We ran HSE06 on the (11-20) RhPt₂Ga₂ surface (P-3m1) (8.2 Å slab) and found that its density of states within about 0.2 eV of the Fermi level is 0.268 states/eV per atom.
We ran PBEsol on the (001) Mg₂CuAs₂O₈ surface (P-1) (6.2 Å slab) and found that its net magnetic moment is 0.1 μB per atom.
We ran MACE-MPA-0 (machine-learned potential) on a neutral missing Ge atom in SrRhGe₂Si (I4mm) (25-atom host supercell, chemical potentials taken from the elemental phases) and found that its formation energy is 1.3 eV.
When Co-site Ir (site 4 of 5) in RuCo₅ (P-3m1) (10% Ir doping) is calculated with LDA, the density of states within about 0.4 eV of the Fermi level is 1.217 states/eV per atom, the spin polarisation near the Fermi level is -18.43 %, the net spin moment of the cell is 13.33 μB and the largest spin moment on one atom is 1.609 μB.
We ran TM on a neutral Sn antisite on the Ge site in Ru₂GeSn (P4/mmm) (32-atom host supercell, chemical potentials taken from the elemental phases) (remark: doubtful: it includes the strain energy of another functional's geometry) and found that its formation energy is 0.4 eV.
We ran r2SCAN on Sb-site Pb (4-fold site) in Ba₂Cu₄GeSb₃ (C222) (sublattice concentration 1/9) and found that its lattice constant a is 6.489 Å, its lattice constant b is 6.509 Å, its lattice constant c is 10.79 Å, its mean distance from the doped site to its 4 nearest neighbours is 2.711 Å and its change in volume per atom is 0.479 %.
We ran HSE06 on the (11-20) NaGeP surface (P6₃mc) (7.2 Å slab) and found that its computed band gap is 1.1 eV.
We ran r2SCAN on the (110) Fe₃Pd₅ surface (P4/mmm) (7.6 Å slab) (remark: doubtful: it includes the strain energy of another functional's geometry) and found that its surface energy is 1.8 J/m².
When La₂Sc₂HfZrPt₄ (C222) is calculated with optB88-vdW, the volume is 23 Å³ per atom.
We ran r2SCAN on Al-site In in Ga₃AlP₂As₂ (Amm2) (sublattice concentration 1/4) and found that its computed widest gap near the Fermi level is 1.523 eV and its computed gap between filled and empty levels is 1.523 eV.
When Hf-site Mo in HfTi₅C₃ (C2/m) (sublattice concentration 1/4) is calculated with r2SCAN, the density of states within about 0.4 eV of the Fermi level is 0.583 states/eV per atom.
When NaHF2 (Pnnm) is calculated with HSE06, the lattice constant a is 4.728 Å, the lattice constant b is 5.565 Å, the lattice constant c is 3.431 Å, the density is 2.281 g/cm³, the mean distance to the nearest neighbour is 1.432 Å and the shortest distance between two atoms is 1.134 Å. Experimentally, NaHF2 (R-3m) has a density of 2.14 g/cm³.
When a sheet of Mg2MnI6 (P-31m) (2 layers) is calculated with SCAN+rVV10, the ionization potential is 6.2 eV.
When Os₃Pd₄ (C2/m) is calculated with r²SCAN+SOC, the density of states within about 0.4 eV of the Fermi level is 0.941 states/eV per atom.
We ran HISS on the (100) Pd₃Se surface (Cmcm) (3.8 Å slab) and found that its computed band gap is 0.0 eV.
When a neutral As vacancy (next to 3 Ga and 1 In) in InGaAsSb (P1) (32-atom cell, from the pure elements) is calculated with r2SCAN (remark: doubtful: a label or description may not fit the structure that was computed), the formation energy is 2.9 eV.
We ran r2SCAN on VGa₂ (Fddd) and found that its formation energy is -0.1 eV per atom.
We ran MEAM (force field) on V₈Pt (I4/mmm) and found that its lowest optical phonon at the zone centre (negative if imaginary) is 95.99 cm⁻¹.
When Rb₂KAg₃C₆ (C2/m) is calculated with MACE-MPA-0 (machine-learned potential), the transverse speed of sound in a polycrystal is 2.257 km/s and the elastic Debye temperature is 251.9 K.
When Sc₅IrIn₄ (P4/mmm) is calculated with r2SCAN, the net magnetic moment is 0.0 μB per atom.
When a neutral O interstitial in double perovskite LiLa₂RuO₆ (40 atoms per supercell) is calculated with r2SCAN (remark: not the ground state; doubtful: differences from other cells or methods may come from unequal k-meshes, smearings or other settings), the largest spin moment on one atom is 1.719 μB.
When the (110) TiMoN surface (I4₁md) (5.9 Å slab) is calculated with r2SCAN, the density of states within about 0.2 eV of the Fermi level is 0.872 states/eV per atom.
We ran PBEsol on the (11-20) LaIrZn surface (P-6m2) (8.6 Å slab) and found that its density of states within about 0.2 eV of the Fermi level is 0.480 states/eV per atom.
When PtAg₃Zn₄ (P4/mmm) is calculated with PBEsol, the formation energy is -0.2 eV per atom.